crystal & space group & system & method & remark & γ_surf [J/m²] & observed \\
\hline
rutile titania (001) & - & 5.9 Å slab & PBE+U & doubtful: it includes the strain energy of another functional's geometry & 1.35 & TiO2 (rutile, P42/mnm): mean surface energy = 2.2 J/m² (anhydrous surface) \\
InSc3N4 (010) & P21/m & 6.5 Å slab & DFT (PBE) & - & 2.10 & - \\
Ga4InAlP4As2 (010) & Cm & 5.9 Å slab & DFT (PBE) & doubtful: it includes the strain energy of another functional's geometry & 0.76 & - \\
CSi3 & R3m & (11-20) surface, 3.4 Å film & PBE+D3 & doubtful: it includes the strain energy of another functional's geometry & 0.83 & - \\
VFeCoAl & F-43m & (110) surface, 4.0 Å film & SevenNet-l3i5 (machine-learned potential) & - & 2.17 & - \\
tetragonal WO3 & P4/ncc & (100) surface, 7.9 Å film & DFT (PBEsol) & - & 0.97 & - \\
Al4TaTi (010) & Amm2 & 5.8 Å slab & DFT (PBEsol) & - & 1.98 & - \\
Mo3WC4 (100) & Imm2 & 5.8 Å slab & MACE-MPA-0 (machine-learned potential) & - & 3.28 & - \\
CoMo (101) & P4/mmm & 17.0 Å slab & DFT (PBE) & doubtful: it includes the strain energy of another functional's geometry & 2.56 & - \\
disilver fluoride (10-10) & P-3m1 & 12.5 Å slab & DFT-LDA & - & 0.92 & - \\
Sc2InAlN4 & R-3m & (11-20) surface, 7.9 Å film & DFT (PBEsol) & - & 2.38 & - \\
TaTiCN (11-20) & R3m & 6.1 Å slab & DFT (PBEsol) & - & 3.30 & - \\
MoNb2N3 (100) & Cmcm & 4.4 Å slab & PET-MAD-S 1.6 (machine-learned potential) & - & 2.41 & - \\
A-type lutetium(III) oxide (0001) & P-3m1 & 17.3 Å slab & PBE+D3 & doubtful: it includes the strain energy of another functional's geometry & 1.16 & - \\
CdY4As4S (11-20) & R3m & 4.5 Å slab & DFT-LDA & doubtful: it includes the strain energy of another functional's geometry & 0.30 & - \\
MoTi (100) & Cmmm & 7.8 Å slab & PET-MAD-S 1.6 (machine-learned potential) & - & 2.70 & - \\
Hg2CdSeTe2 (11-20) & P3m1 & 9.2 Å slab & DFT-LDA & doubtful: it includes the strain energy of another functional's geometry & 0.27 & - \\
MnSiSb2 (11-20) & P3m1 & 8.1 Å slab & DFT (PBEsol) & - & 0.27 & - \\
ZnLi2Si3 (11-20) & P3m1 & 6.1 Å slab & DFT (PBE) & - & 0.76 & - \\
Pt2HfSe5Te (010) & Cm & 5.6 Å slab & PET-OMat-S (machine-learned potential) & - & 0.64 & - \\
Sr4In2PN & Amm2 & (010) surface, 3.9 Å film & DFT (PBE) & - & 0.55 & - \\
C49 titanium disilicide (001) & Cmcm & 3.6 Å slab & DFT (r2SCAN) & doubtful: it includes the strain energy of another functional's geometry & 1.79 & - \\
GaTa2Sc2As (110) & F222 & 9.1 Å slab & MACE-MPA-0 (machine-learned potential) & - & 1.40 & - \\
Al4GeO8 & C2/m & (001) surface, 7.6 Å film & MACE-MPA-0 (machine-learned potential) & - & 1.14 & - \\
palladium (111) & - & 15.9 Å slab & DFT (PBEsol) & doubtful: it includes the strain energy of another functional's geometry & 1.66 & Pd (fcc, Fm-3m): mean surface energy = 2.1 J/m² \\
AlBN2 (11-20) & P3m1 & 8.6 Å slab & SevenNet-l3i5 (machine-learned potential) & - & 0.68 & - \\
Ag2Mg (110) & C2/m & 5.9 Å slab & EAM (force field) & - & 0.81 & - \\
disilicon carbide (010) & C2221 & 3.7 Å slab & DFT (PBEsol) & doubtful: it includes the strain energy of another functional's geometry & 1.22 & - \\
Al2InPAs2 (100) & I-4m2 & 8.1 Å slab & DFT (PBEsol) & - & 0.74 & - \\
Ba2P (10-11) & R-3m & 15.6 Å slab & MS2 & doubtful: it includes the strain energy of another functional's geometry & 0.40 & - \\
indium(III) nitride (11-20) & - & 7.1 Å slab & PET-MAD-S 1.6 (machine-learned potential) & - & 1.47 & - \\
corundum-type titanium sesquioxide (0001) & R-3c & 9.3 Å slab & DFT (PBEsol) & doubtful: it includes the strain energy of another functional's geometry & 1.78 & - \\